Q: What does HSE06+BSE give for La3Y2LuO9 (P3m1) (-2.25% biaxial strain in the (10-10) plane, other dimensions held)?
A: The refractive index at 589 nm with excitons is 2.165.

Task: estimate the HSE06+BSE result for tetragonal GaBN2 (P-4m2) (+2% uniaxial strain along [110], other dimensions held).
Answer: refractive index at 589 nm with excitons 2.401

Q: What does HSE06+BSE give for tetragonal PbF2 (P4/nmm)?
A: The refractive index at 589 nm with excitons is 2.138.
As measured, PbF2 (fluorite, Fm-3m) has a refractive index of 1.755 (single crystal, at 700 nm).

Task: estimate the G0W0+BSE result for tetragonal ordered Ge0.5Si0.5O2 (I4_1md) (+3% biaxial strain in the (001) plane).
Answer: refractive index at 589 nm with excitons 1.875

Q: What does HSE06+BSE give for MgAlInHfO6 (R3)?
A: The refractive index at 589 nm with excitons is 1.968.

Q: What does HSE06+BSE give for titanite-type CaGe2O5 (C2/c)?
A: The refractive index at 589 nm with excitons is 1.908.

Q: What does HSE06+BSE give for rhombohedral double perovskite Ba2BiTaO6 (+1.2% shear strain between [1-100] and [0001])?
A: The refractive index at 589 nm with excitons is 2.454.

Q: What does HSE06+BSE give for tetragonal LaAgTiO4 (P4/nmm) (at 6 GPa)?
A: The refractive index at 589 nm with excitons is 2.292.

Q: What does HSE06+BSE give for MgGeO3 ilmenite (-1% uniaxial strain along [1-100])?
A: The refractive index at 589 nm with excitons is 1.896.
In the lab, unstrained MgGeO3 (phase not stated) shows a refractive index of 1.759 (at 589 nm, greatest principal value).

Task: estimate the HSE06+BSE result for trigonal Ac2SeTeH2 (P-3m1) (on the lattice of Ac2SeTeF2).
Answer: refractive index at 589 nm with excitons 2.955

Task: estimate the HSE06+BSE result for triclinic Mg2Sb2O7 (P-1).
Answer: refractive index at 589 nm with excitons 1.965

Q: What does HSE06+BSE give for anatase-type SnO2 (I41/amd)?
A: The refractive index at 589 nm with excitons is 2.023.
Experiment gives SnO2 (tetragonal, P42/mnm) a refractive index of 1.997 (293 K).

Task: estimate the HSE06+BSE result for HP-clinoenstatite MgSiO3 (+1.8% shear strain between [001] and [010]).
Answer: refractive index at 589 nm with excitons 1.719
In the lab, unstrained MgSiO3 (clinoenstatite) shows a refractive index of 1.66 (at 589 nm, single listed index).

Task: estimate the HSE06+BSE result for trigonal BaCa2MgSi2O8 (P-3m1).
Answer: refractive index at 589 nm with excitons 1.873

Q: What does HSE06+BSE give for monoclinic GdHO2 (P2_1/m)?
A: The refractive index at 589 nm with excitons is 1.935.

Task: estimate the G0W0+BSE result for rutile-type SiO2.
Answer: refractive index at 589 nm with excitons 1.771
When SiO2 (P42/mnm) is measured, the refractive index is 1.8 (stishovite, at 589 nm, single value).

Task: estimate the HSE06+BSE result for orthorhombic HfZr2GeO8 (Cmmm).
Answer: refractive index at 589 nm with excitons 2.128

Task: estimate the HSE06+BSE result for tetragonal Ag4SeF2 (I4/mmm).
Answer: refractive index at 589 nm with excitons 2.461

Task: estimate the HSE06+BSE result for tetragonal LaLuAl2O6 (P4/mmm) (at 6 GPa).
Answer: refractive index at 589 nm with excitons 2.163

Task: estimate the HSE06+BSE result for tetragonal ordered Ba0.5Sr0.5Cl2 (P4/mmm) (+0.8% biaxial strain in the (110) plane).
Answer: refractive index at 589 nm with excitons 1.853

Task: estimate the HSE06+BSE result for orthorhombic SnZrO3 (Amm2).
Answer: refractive index at 589 nm with excitons 2.609

Q: What does HSE06+BSE give for Ba2In3GaO8 (P3)?
A: The refractive index at 589 nm with excitons is 2.133.

Q: What does HSE06+BSE give for orthorhombic Ca2CdO3 (Immm) (on the lattice of Ca2MgO3)?
A: The refractive index at 589 nm with excitons is 2.144.

Task: estimate the HSE06+BSE result for hexagonal Y2O3 (P-3m1).
Answer: refractive index at 589 nm with excitons 2.164
As measured, Y2O3 (Ia-3) has a refractive index of 1.859 (at 4000 nm, 295 K).